ZrMoN in P4/nmm, at 4 GPa by HSE -> DOS near EF (about ±0.2 eV) 0.308 states/eV per atom
AgCu2SbTe4 in I-42m, (110) plane strained biaxially by +1.5% by M11-L -> calculated Eg 0.00 eV
Ca2AsPS6 in R3, +1% biaxial strain in the (0001) plane by HSE06+D3 (remark: without LO-TO splitting) -> ω_max(Γ) 582 cm-1
Ti3W2 in R-3m by GGA-PBEsol -> cell volume per atom 15.9 A^3/atom
Sc5SbBi4 in Immm by PET-OMAD-S (machine-learned potential) -> bulk modulus B0 62 GPa
Zr6ZnSn in Pm-3 by PET-OMat-S (machine-learned potential) -> cell volume per atom 21.6 A^3/atom
Pt4Ag6LiAu in I4/mmm by GGA-PBEsol -> cell volume per atom 15.7 A^3/atom
BiInSe2 in R3m by GGA-PBEsol -> cell volume per atom 28.2 A^3/atom
Hf2GeN4 in I-42d, +1.2% uniaxial strain along [001] by r²SCAN (remark: without LO-TO splitting) -> ω_max(Γ) 791 cm-1
Hf2TaVS4Se4 in C2/m by optB86b-vdW (remark: doubtful: it includes the strain energy of another functional's geometry) -> formation enthalpy -1.19 eV atom⁻¹
Lu2PdAg in P4/mmm by r²SCAN -> cell volume per atom 21.1 A^3/atom
GaAl2N2P in Cm, -1.2% biaxial strain in the (100) plane by GGA-PBEsol -> lowest ω_opt(Γ) (< 0 if imaginary) 154.5 cm-1